Simulation summary

Compound  Symmetry  System  Functional  Remark  Result
HfO<sub>2</sub>  Pca2<sub>1</sub>, #29  N<sub>O</sub>-Sc<sub>Hf</sub> pair, charge +3, at a 3-fold site of O, C1 symmetry, atom: the defect's N, with 2 O, 1 Sc and 1 Hf as neighbours  DFT (r2SCAN)  -  highest single-atom vibrational wavenumber with all other atoms frozen 916 1/cm; Einstein wavenumber along the intermediate principal axis (all other atoms fixed) 722 1/cm; Einstein-oscillator wavenumber ν̃_E for one atom vibrating along its axis of smallest force constant in an otherwise rigid lattice 421 1/cm
N<sub>2</sub>H<sub>4</sub>* dissociation to 2 NH<sub>2</sub>* on Rh(111) pre-covered with 11.9 F atoms/nm²  -  1.01 nm² cell  harmonic transition-state theory on optB88-vdW//rev-vdW-DF2  the same calculation in rev-vdW-DF2 missed its lab check on clean surfaces' barriers; the layer rearranges into a higher form than its reference, and a lower one may exist  log₁₀(k_−1/s⁻¹), reverse step, per site with θ = 1 for each reacting adsorbate, T = 300 °C 1.5
gas-phase protolysis NbH3Cp2 + HCl → NbH3CpCl + CpH  -  -  r²SCAN-D4 on a saddle from the learned potential OrbMol-v2  not checked against measurements; DFT didn't confirm this saddle  saddle-point electronic energy on the singlet PES relative to the reactant asymptote 153.7 kJ/mol
NiAl  Pm-3m  dissolved V, rich limits set by the pure elements or spontaneous vacancies, ignoring other compounds  optB86b-vdW on r²SCAN geometries  the same calculation in r2SCAN missed its lab check  equilibrium activation energy Q for diffusion via Al vacancies in the Ni-rich limit, measured from its lowest-energy site 2.88 eV; Q (V_Al mechanism, equilibrium, Al-rich, from the most stable site) 4.24 eV
monoclinic ZrO2  P21/c  Hf on Zr's site next to Nb on Zr's site, charge -1, spin 1, about C1 symmetry  DD-PBE0 on HSE06 geometries  -  combined contribution of all hafnium atoms to the net spin magnetisation 0.01 electrons; combined contribution of all niobium atoms to the net spin magnetisation 1.45 electrons; combined contribution of all oxygen atoms to the net spin magnetisation 0.41 electrons; combined contribution of all zirconium atoms to the net spin magnetisation 0.13 electrons
hydrogen-terminated Si(001)-2×1 surface  -  reaction GeH3SiH3(g) + H* → GeH3* + SiH4(g) (exchange with a surface group; the molecule's Ge atom gives one of its own H atoms to the leaving group, and takes the surface's) at a surface Si atom, 2.36 nm² cell  HSE06-D3(BJ)//r²SCAN+rVV10 with a CCSD(T) cluster correction  not checked against measurements  ΔE‡ relative to the adsorbed reactants 1.73 eV; relative energy of the TS (separated reactants = 0) 1.24 eV; reverse barrier from the adsorbed products 1.86 eV; largest energy rise from any state to any later state along the reaction coordinate, including product desorption 1.73 eV
wurtzite AlN  P63mc  Al on N's site, net spin 2 μB at charge +2 and 3 μB at charge +1  HISS  such barriers missed their lab check, and real ones can be far lower  classical barrier to electron trapping by the defect in charge state +2, from configuration-coordinate curves 2.14 eV; electron capture barrier from Marcus theory (initial charge state +2) 0.81 eV; Marcus barrier for hole capture in charge state +1 0.63 eV
zinc blende BAs  -  C<sub>As</sub>-C<sub>As</sub> pair, charge 0, Cs symmetry, local vibrational mode: the 2nd highest of 12 found about its light atoms  DFT (r2SCAN)  the structure may be metastable in r2SCAN; further local modes may be missing  fractional contribution to the mode's kinetic energy from the defect carbon atom whose nearest boron neighbour is further away 0.60; squared amplitude of the normalized mass-weighted eigenvector on a B atom 1.63 Å from the defect C 0.23; kinetic energy fraction of the mode localized on the larger contributor of the 2 B neighbors at 1.62 Å from the defect C 0.09; lesser of the fractional contributions to the mode kinetic energy from the 2 B neighbours 1.62 Å away from the C of the defect 0.08; angle of the motion from a ⟨111⟩ direction for the defect's C with the longer distance to its nearest B 19 degrees
the reactant complex of the gas-phase ligand exchange Cu(dmap)2 + Al(CH3)3 → Cu(dmap)(CH3) + Al(dmap)(CH3)2  -  doublet; dmap: 1-dimethylamino-2-propoxide  PW6B95-D3(BJ)//ωB97X-D3(BJ)  not checked against measurements  H<sub>rel</sub> (298 K, separated reactants as zero) -153.5 kJ/mol
hydrogen-terminated germanium (111) with one Ge-H bond per top-layer atom  -  etch step (*Ge)GeF3 → *GeF + GeF2(g) (GeF2 leaving), 1.25 nm² cell  rev-vdW-DF2//r²SCAN+rVV10  r2SCAN+rVV10 missed its lab check on barriers  E<sub>a</sub> 0.88 eV; overall activation barrier including desorption (largest uphill energy difference from any state to a later one) 0.88 eV
indium gallium oxide (amorphous, 1 In per 1 Ga)  -  O atom (of a hydroxyl; neighbours Ga at 2.15 Å (which has 5 O), In at 2.16 Å (5 O), In at 2.35 Å (6 O); H at 0.979 Å; 0.98 Å from the defect) at interstitial H (charge +1; as a hydroxyl; nearest metals Ga at 2.5 Å, In at 2.6 Å, In at 2.9 Å, Ga at 3.1 Å and Ga at 3.2 Å)  r²SCAN with a full core hole  such values missed their lab check; a learned potential made the glass  O K-edge XANES onset shift (same atom, with defect minus without) 2.16 eV; centre-of-gravity shift of the O K-edge absorption spectrum with respect to the same atom in the defect-free cell 0.64 eV
Tb:ZrO<sub>2</sub> in the antipolar Pbca phase, 12.5 cation% Tb, with compensating V_O on 3.12% of O sites  -  stress-free, one quasi-random Zr28Tb4O62 cell  r²SCAN+rVV10  -  average effective coordination number of Tb 6.8; mean Tb bond length 2.310 Å; average effective coordination number of Zr 6.6; mean Zr bond length 2.142 Å; average effective coordination number of O 3.4; mean O bond length 2.154 Å